At the DFT-PBE level, La₄Mn₃RuSi₄ in Pmm2, orthorhombic shows an electronic density of states near the Fermi level (within about 0.4 eV) of 0.809 states/eV per atom, an electron spin polarization in an energy window around EF of -41.88 % and a largest local spin magnetic moment μ_spin of 1.971 μB.

At the PBEsol+D3(BJ) level, HgO in P6₃mc, hexagonal (remark: doubtful: it relaxed to a cell whose proportions differ from the given one's by over 8%) shows a minimum optical phonon frequency ω_min at the Γ point (imaginary modes negative) of 47.18 1/cm.